Simulation summary

Q: What does HSE06 ΔSCF on r²SCAN+rVV10 geometries give for an O atom (in C2H7NOZr; bonded to H and Zr) of the adsorbed product of the step (O)2Zr(NMe2)2* + H2O → (O)2Zr(NMe2)(OH)* + HNMe2 (earlier: Zr(NMe2)4 binds at O-H and loses NMe2 as HNMe2, then the grafted group loses NMe2 as HNMe2 to another O-H) on surface-hydroxylated m-ZrO2(-111) (4.5 OH_br/nm²) (coverage 0.75 per nm²) (remark: its lab check passed, but had no case like this; the product may have lower forms)?
A: The EB(O 1s) (adsorbate-free surface E_vac = 0, calibrated to one experimental line) is 536.05 eV and the O 1s relative binding energy (substrate line set to zero) is 1.42 eV.

Task: estimate the r²SCAN on r²SCAN+rVV10 geometries result for a free-standing (001) film of 6 cation layers cut from polar orthorhombic (Pca21) HfO2 (polar axis c, with 1 × (O replaced by N on the positive face and O replaced by F on the negative face) per 26 Å² cell) (remark: not checked against measurements; rough, as the bare film leaves this phase).
Answer: energy change from the bare film (per pair of charges put on the faces, taking up HF and NH3 and giving off H2O, negative if favorable) 2.744 eV

Task: estimate the B2GP-PLYP-D3(BJ)//ωB97X-D3(BJ) result for gaseous TiCl(OMe)2⁻ (triplet, anion of: chlorodimethoxotitanium) (remark: the singlet is spin-contaminated, so the true gap may differ much; a ground state's spin is unsure).
Answer: relative electronic energy of the singlet (triplet = 0) 0.16 eV

Q: What does B3LYP-D4/C-PCM give for the third transition state in the aqueous cleavage of the Si-Si bond of SiH2(SiH3)-SiH3 (a cluster model of silicon) by F⁻ with NH4⁺ (3 further explicit waters, etchant at 1 mol/L, its parts already together, associative path; at this point: Si-O forms and 2 H transfers)?
A: The silicon–silicon separation along the bond to the leaving group is 4.067 Å, the absolute value of the imaginary frequency is 1212 cm^-1, the d(Si–O) of the forming bond is 2.525 Å and the angle θ between the incipient bond and the bond to the leaving group (LG) is 82 °.

Q: What does r²SCAN+rVV10 give for CH4 adsorbed on amorphous Si3N4 with 4.3 NH2 and 4.3 NH per nm² (coverage 0.86 per nm², intact) (remark: one small patch, and a learned potential made the glass; the surface is metastable, as it has a lower form)?
A: The min. nonbonded d(H···Si), H in adsorbate, Si in surface is 3.10 Å and the largest Δr(C–H) upon adsorption is 0.002 Å.

Q: What does ωB97X-D3(BJ) give for gaseous Ru(CO)3(py)⁺ (doublet, cation of: tricarbonyl(pyridine)ruthenium)?
A: The length of the shortest bond between central Ru and ligand C is 1.926 Å, the longest Ru–C distance from the central atom to a ligand is 1.991 Å, the Ru–N distance is 2.129 Å, the min ∠C-Ru-C is 91 °, the largest angle subtended at Ru by two C atoms is 178 ° and the θ_min(C–Ru–N) is 89 °.

Q: What does LAK on r²SCAN geometries give for a Ga atom (bonded to 4 O; 3.24 Å from the defect) at an O vacancy (charge 0; the missing O was bonded to 3 In and 1 Zn; nearest metals Zn at 1.6 Å, In at 2.0 Å, In at 2.3 Å, In at 2.5 Å and Zn at 3.0 Å) in InGaZnO4 with an amorphous structure (remark: such values missed their lab check; a learned potential made the glass)?
A: The quadrupole interaction constant C_Q of the ⁷¹Ga nucleus is -18.2 MHz.

Q: What does scalar-relativistic ωB97M-V give for a pair of neutral Al and Ba atoms in vacuum (lowest electronic state found, head-on collision, by centre-of-mass energy) (remark: not checked against measurements)?
A: The r_min(E = 1 eV) is 2.396 Å, the r_min(E = 3 eV) is 2.110 Å, the r_min(E = 10 eV) is 1.765 Å, the r_min(E = 30 eV) is 1.454 Å, the r_min(E = 100 eV) is 1.102 Å and the r_min(E = 300 eV) is 0.802 Å.

Task: estimate the ωB97M-V//ωB97X-D3(BJ) result for the gas-phase dissociative ionization e⁻ + WHF3 → WHF2⁺ + F + 2 e⁻ (remark: not checked against measurements).
Answer: thermodynamic threshold energy at 0 K 13.81 eV

Task: estimate the PBEsol on HSE06 geometries result for Zn on Si's site in Si2N2O (Cmc21) (charge -1, spin 1/2, about C1 symmetry, nucleus: Zn with 1 O at 1.85 Å and 3 N at 1.91 to 2.03 Å, part of the defect, 2.03 Å from the atom with the most spin).
Answer: eQV_zz/h (⁶⁷Zn) 23.4 MHz and net unpaired spin inside the atomic Voronoi polyhedron 0.048 electrons

Task: estimate the ωB97M-V/SMD//B3LYP-D4 result for the first intermediate in the aqueous cleavage of the Si-O bond of Si(NH2)2(OH)-OSiH3 (a cluster model of silicon oxynitride) by acid hydrolysis with H3O⁺ (3 further explicit waters, etchant at 1 mol/L, associative path; at this point: adduct).
Answer: Wiberg bond index of the Si–O bond to the leaving group 0.68, partial charge on the central Si from IAO population analysis 1.82 e and IAO partial charge of the leaving oxygen atom -1.02 e

Task: estimate the ωB97M(2)//PBE0-D3(BJ) result for the gas-phase reaction SiMe3(NCO) → SiMe3 + NCO (remark: not checked against measurements).
Answer: reaction enthalpy for bond cleavage at 298 K 527.0 kJ/mol

Task: estimate the a collision-limit estimate on CCSD(T)//PBE0-D3(BJ) result for the gas-phase reaction [InCl2(NH2)]2 → 2 InCl2(NH2) (remark: not checked against measurements).
Answer: common logarithm of an upper bound on the high-pressure-limit rate constant in s⁻¹ at 200 °C -5.8, common logarithm of an upper bound on the high-pressure-limit rate constant in s⁻¹ at 300 °C -1.1 and common logarithm of an upper bound on the high-pressure-limit rate constant in s⁻¹ at 400 °C 2.3

Task: estimate the dielectric-dependent r²SCAN hybrid on r²SCAN geometries result for interstitial Co at the 30° Shockley partial in silicon (Fd-3m) (Burgers vector 1/6⟨112⟩, line along ⟨110⟩, glide plane (111), core structure: glide set, with its core atoms paired along the line, one defect per 15.4 Å of line) (remark: the same calculation in r2SCAN missed its lab check; for the charge and state that HSE06 prefers).
Answer: segregation energy to the dislocation for charge state +1, sign chosen so that positive means attraction 0.12 eV

Task: estimate the harmonic transition-state theory on r²SCAN+rVV10//rev-vdW-DF2 result for the reaction SiH4* → SiH3* + H* on Si-terminated C54-TiSi2(111) precovered with 4.4 CH3CH(CH3)O per nm² (1.36 nm² cell) (remark: the same calculation in rev-vdW-DF2 missed its lab check on clean surfaces' barriers; the surface itself rearranges; the layer rearranges into a lower form than its reference; an adsorbed state may be short-lived; it may split as it lands; the layer has a lower arrangement that the search missed; counts from the reactant's rearranged layer; the top may be too high, as its layer is in a higher form than the reactant's; the search may have missed a lower arrangement of the layer).
Answer: log10 of the rate constant of the forward reaction in s⁻¹ at 200 °C 3.3, log10 of the rate constant of the forward reaction in s⁻¹ at 300 °C 4.4 and log10 of the rate constant of the forward reaction in s⁻¹ at 400 °C 5.2

Q: What does r²SCAN+rVV10//rev-vdW-DF2 give for the elementary step CH3CHCH2* + * → CH3CHCH* + H* on Ru(10-11) (remark: the same calculation in rev-vdW-DF2 missed its lab check)?
A: The intrinsic activation energy of the surface step, from the adsorbed reactant is 0.33 eV and the transition-state energy referenced to the vapour-phase reactant is -1.58 eV.

Task: estimate the r²SCAN ΔSCF on r²SCAN+rVV10 geometries result for an F atom (bonded to W of the surface; one of 2 alike) of reacted SF6 (split into FS (on W) and 5 × F (on W)) on adsorbate-free W (110) facet (coverage 0.88 per nm²) (remark: not checked against measurements; other products may be lower).
Answer: F 1s binding energy shift relative to F bonded to S in gas-phase SF6 (work function of the adsorbate-free surface added) -6.47 eV, F 1s CLS in the initial-state approximation, relative to F bonded to S in gas-phase SF6, after addition of the adsorbate-free slab's work function -2.18 eV and final-state component ΔE_final of the F 1s shift from F bonded to S in SF6 gas, after addition of the work function of the surface without adsorbate -4.29 eV

Q: What does LAK on r²SCAN geometries give for an In atom (bonded to 6 O at 2.06 to 2.34 Å) in amorphous In-Ga-Zn-O (In:Ga:Zn = 2:1:3) (defect-free, quenched sample 1) (remark: such values missed their lab check, which had only other elements; a learned potential made the glass)?
A: The ¹¹⁵In C_Q is -154 MHz.

Task: estimate the a collision-limit estimate on ωB97M-V//PBE0-D3(BJ) result for the gas-phase reaction WCl2(NH2)4 → WCl2(NH2)3 + NH2 (remark: not checked against measurements).
Answer: common logarithm of an upper bound on the high-pressure-limit rate constant in s⁻¹ at 200 °C -1.1, common logarithm of an upper bound on the high-pressure-limit rate constant in s⁻¹ at 300 °C 2.3 and common logarithm of an upper bound on the high-pressure-limit rate constant in s⁻¹ at 400 °C 4.6

Task: estimate the PBEsol + Boltzmann transport with a constant relaxation time result for Y5Ge4 (Cmce) (r2SCAN structure, axes b < c < a) (remark: the same calculation in r2SCAN missed its lab check on Hall coefficients for a constant mean free path; so anisotropic that a polycrystal's value can lie far from the mean).
Answer: initial slope dρ_H/dB of the ordinary Hall resistivity for B ∥ a at 295 K (negative if electron-like) 15.7 ×10⁻¹⁰ m³/C, low-field Hall coefficient R0 for H ∥ b at T = 295 K 4.75 ×10⁻¹⁰ m³/C, low-field ordinary RH (295 K, H ∥ c) 6.37 ×10⁻¹⁰ m³/C and ordinary Hall coefficient R0 in the weak-field limit at 295 K, averaged over directions (negative for electron-like carriers) 8.94 ×10⁻¹⁰ m³/C

Task: estimate the ωB97X-D3(BJ) result for gaseous InMe(OtBu)⁻ (singlet, anion of: (tert-butoxo)(methyl)indium).
Answer: Hirshfeld charge on In -0.03 e, Hirshfeld fragment charge of the CH3 ligand -0.40 e and OtBu Hirshfeld charge -0.57 e

Task: estimate the harmonic transition-state theory on RPBE//rev-vdW-DF2 result for the reaction Sc(acac)3* + H* → Sc(acac)2* + Hacac* on Al/Sc-terminated Al3Sc(111) (Hacac: acetylacetone (enol), acac: acetylacetonate) (remark: DFT didn't follow the whole path).
Answer: log10(kf/s⁻¹) at 200 °C, per site at unit coverages -5.4, log10(kf/s⁻¹) at 300 °C, per site at unit coverages -2.0, log10(kf/s⁻¹) at 400 °C, per site at unit coverages 0.3 and common logarithm of the rate constant of the back reaction in s⁻¹ per site, at 300 °C and unit coverages 10.7

Q: What does ωB97M-V/C-PCM//B3LYP-D4 give for aqueous Ge-Si scission with OH⁻ as the etching species (Ge(SiH3)F2-SiH3 cluster for SiGe) (3 further explicit waters, etchant at 1 mol/L, associative path) (remark: this method missed its lab check)?
A: The reactant-complex free energy at 25 °C, referenced to the free reactants is 12.6 kJ/mol, the Gibbs free energy of the intermediate (adduct) relative to the separated reactants at 25 °C is -46.1 kJ/mol, the ΔG‡ of the second TS (Ge–Si scission with H transfer, 25 °C) measured from the separated reactants is 71.8 kJ/mol and the ΔG(separated reactants → product complex) at 25 °C is -84.2 kJ/mol.

Q: What does r²SCAN on r²SCAN+rVV10 geometries give for an unsupported orthorhombic SnO2(001) film (α-PbO2 type, Pbcn, 7 cation layers) (indexed on a 4.7 × 5.7 × 5.2 Å cell, bare) (remark: not checked against measurements)?
A: The surface energy per unit area (mean of both faces) is 1.72 J m⁻², the total energy referenced to the bulk rutile structure (space group P42/mnm) is 464.7 meV per cation, the E_bulk(parent crystal) − E_bulk(rutile, P42/mnm) is 50.4 meV per cation and the abs. face-to-face vacuum-level offset is 0.00 eV.

Task: estimate the LAK on r²SCAN geometries result for SiGe (F-43m) with Sn on 3.7% of the Ge sites (8.7×10²⁰ cm⁻³) (ordered alloy, periodic array of neutral dopants, at the undoped r2SCAN lattice, no spin-orbit coupling) (remark: not checked against measurements).
Answer: energy of the L-point electron valley measured from the conduction-band edge, without doping 0.451 eV and dopant-induced change in the L-valley offset from the conduction band edge 0.014 eV

Q: What does r²SCAN+rVV10 give for a shorted FeCAP made of (111)-oriented Pca21 Hf0.5Zr0.5O2 and Ru(0001) electrodes (6 cation planes thick, ordered alloy, hcp Ru strained to fit the film, abrupt single-domain model, polarization counted from cubic fluorite, with 1/2 H added for each outermost cation at its top interface, polarized away from the top interface, planes counted from the interface that the polarization points away from) (remark: not checked against measurements)?
A: The layer-resolved density of states at EF for cation layer 1 is 0.017 per eV per cation, the layer-resolved density of states at EF for cation layer 2 is 0.00095 per eV per cation, the layer-resolved density of states at EF for cation layer 3 is 6.8e-05 per eV per cation, the layer-resolved density of states at EF for cation layer 4 is 0.00031 per eV per cation, the layer-resolved density of states at EF for cation layer 5 is 0.0060 per eV per cation and the layer-resolved density of states at EF for cation layer 6 is 0.12 per eV per cation.

Q: What does HSE06-D3(BJ)//r²SCAN+rVV10 give for the reaction In(tfac)* + Htfac(g) → In(tfac)2* + H* (on O) (tfac = trifluoroacetylacetonate) at a top In atom (originally bonded to 5 O) on adsorbate-free In2O3(111) (bixbyite) (1.78 nm² cell) (remark: not checked against measurements; a state may be metastable)?
A: The ΔE_uptake of the ligand is -1.46 eV.

Q: What does transition-state theory on rev-vdW-DF2//r²SCAN+rVV10 give for the reaction [C2H5O]* + Hf(NMe2)4 → NMe2* + [C2H5O]Hf(NMe2)3 (Hf(NMe2)4 = tetrakis(dimethylamido)hafnium) at a full inhibitor layer of ethanol (bound by EtOH + OH* → C2H5O* + H2O; 4.7 per nm²) on a-Ta2O5 (4.7 OH/nm²) (1.27 nm² cell, gas at 10 Pa) (remark: not checked against measurements; from a constrained structure, not a true saddle; one patch of a glass that a learned potential made; the products lie above the transition state; the slab has a lower form; with estimated vibrations)?
A: The Arrhenius activation energy for reaction from the adsorbed state (250 °C) is 0.89 eV, the log10(k/s⁻¹) from the adsorbed state at 250 °C is 4.5 and the lg of the reactive collision probability at the surface at 250 °C is -12.4.

Task: estimate the DLPNO-CCSD(T)/CBS//B3LYP-D4 plus ωB97M-V/SMD solvation result for HF(aq) + Al(OH)2(OAlF(OH)(H2O))(H2O)(aq) → AlF2(OH)(H2O)(aq) + Al(OH)3(H2O)(aq) (undissociated molecules at 1 mol/L in pure water, no explicit solvent) (remark: checked against only a few measurements; the continuum hydrates HF too weakly).
Answer: ΔG_rxn at 25 °C -21.8 kJ/mol

Q: What does harmonic transition-state theory on RPBE//rev-vdW-DF2 give for AlCl* → Al* + Cl* on Al-terminated Al3Ti(110)?
A: The log10 of the rate constant of the forward reaction in s⁻¹ at 200 °C is 4.8, the log10 of the rate constant of the forward reaction in s⁻¹ at 300 °C is 6.1, the log10 of the rate constant of the forward reaction in s⁻¹ at 400 °C is 7.1, the common logarithm of the rate constant of the back reaction in s⁻¹ per site, at 300 °C and unit coverages is 9.2 and the base-10 logarithm of the reactive sticking coefficient at 300 °C is 0.0.

Task: estimate the r²SCAN+rVV10 result for the reaction Si-F + NH3 → Si-NH2 + HF of one molecule with one Si-F bond in fluorosilicate glass (SiOF) with 7% F (modelled as Si36F8O68) (at one 1.58 Å bond picked as typical, with the attacked Si bonded to F at 1.58, O at 1.60, O at 1.61 and O at 1.61 Å, and the leaving F to 1 Si) (remark: this method missed its lab check on reaction energies; the glass is a bond-switching model).
Answer: ΔEr (free gas + empty glass → reacted glass + free gaseous byproduct, < 0 if favorable) 0.78 eV

Task: estimate the r²SCAN+rVV10 result for ZrO2 (polar orthorhombic, No. 29) doped with Y and Mo on 12.5% and 6.25% of the cation sites respectively (stress-free, one quasi-random Zr26Y4Mo2O64 cell) (remark: not checked against measurements).
Answer: a lattice parameter 5.307 Å, cell length b 5.093 Å and lattice constant c 5.110 Å